DFT results

crystal & symmetry & case & method & remark & result \\
\hline
Rh & Fm-3m & Y on Rh's site at the 1/2⟨110⟩ 60° dislocation, Burgers vector 1/2⟨110⟩, line along ⟨110⟩, glide plane (111), one defect per 8.0 Å of line & PBEsol & - & shortest interatomic distance to Y in the bulk crystal 2.7 Å; Löwdin atomic charge on Y (bulk) -0.18 e \\
one excess Y atom in hydrogenated a-SiCN at 39 at.% H & - & net charge 0, mean of per-cell minimum-energy sites & r²SCAN & this method missed its lab check; the glass is a bond-switching model & minimum interatomic distance to Y 2.14 Å \\
W & Im-3m, no. 229 & substitutional Y on the W site at the 1/2⟨111⟩ edge dislocation, b = 1/2⟨111⟩, ξ ∥ ⟨112⟩, (110) glide plane, defect repeated periodically every 7.7 Å along the line & PBEsol & - & shortest interatomic distance to Y in the bulk crystal 2.79 Å; Löwdin atomic charge on Y (bulk) -0.44 e \\